Computed values

formula  system  method  remark  result
SiC(CH3)(NCH3)2 on Ir(111)  -  rev-vdW-DF2  -  net Bader charge of the adsorbate 0.51 e; ΔΦ upon adsorption (1 adsorbate per 1.03 nm²) -1.85 eV; highest unscaled harmonic adsorbate frequency ω_max 3034 cm^-1
Ru(chd)(CO)3 adsorbed on Ru(0001) precovered with 3.8 NH per nm²  1.59 nm² cell, chd: 1,3-cyclohexadiene  rev-vdW-DF2  -  net Bader charge of the adsorbate -1.43 e; ΔΦ_ads -0.25 eV; highest unscaled harmonic adsorbate frequency ω_max 3101 cm^-1
SF4 on the 2×1 Si(100) surface, each dimer half OH- and half H-terminated, with the OH ends all on one side of the row  coverage 0.85 per nm², intact  r2SCAN+rVV10  at best metastable, as a reacted form is lower in r2SCAN+rVV10  net Bader charge of the adsorbate -0.08 e; vacuum level shift upon adsorption 0.28 eV
CH3N(CH2)CH2C(CH2)O on Cu(111)  -  rev-vdW-DF2  -  net Bader charge of the adsorbate -0.74 e; ΔΦ upon adsorption (1 adsorbate per 0.9 nm²) -1.17 eV; highest unscaled harmonic adsorbate frequency ω_max 3102 cm^-1
CH2C on Mo(111)  -  rev-vdW-DF2  -  net Bader charge of the adsorbate -1.12 e; ΔΦ upon adsorption (1 adsorbate per 1.2 nm²) -0.05 eV; highest unscaled harmonic adsorbate frequency ω_max 3015 cm^-1
Hf(NH)Cl4 adsorbed on Hf/N-terminated HfN(100)  -  rev-vdW-DF2  the program warned about an electronic state  net Bader charge of the adsorbate -1.50 e; ΔΦ upon adsorption (1 adsorbate per 1.03 nm²) 1.85 eV; highest unscaled harmonic adsorbate frequency ω_max 3434 cm^-1
SiIN(C(CH3)(NCH(CH3)2))(CH(CH3)2) on the Co/Si-terminated CoSi(100) surface  -  rev-vdW-DF2  -  net Bader charge of the adsorbate -0.12 e; ΔΦ upon adsorption (1 adsorbate per 1.56 nm²) -1.09 eV; highest unscaled harmonic adsorbate frequency ω_max 3091 cm^-1
SiCl4 on bare WC(0001) (W termination)  coverage 1.14 per nm², intact  r2SCAN+rVV10  at best metastable, as a reacted form is lower in r2SCAN+rVV10  net Bader charge of the adsorbate -0.17 e; change in work function on adsorption (ΔΦ) -1.05 eV